Computed values

r2SCAN, for the best-conducting or the mean polarisation gives LuCo3B2 (P6/mmm) a lowest plasmon energy (best-conducting or mean polarization) of 13.90 eV.